| Formula | Symmetry | Case | Method | Bader charge of the O atom in charge state 0 [e] | Bader charge of the O atom in charge state -2 [e] |
|---|---|---|---|---|---|
| ordered GeSe0.75S0.25 | No. 2 | oxygen at an interstitial site, ordered alloy | r²SCAN+rVV10 | -1.26 | -1.30 |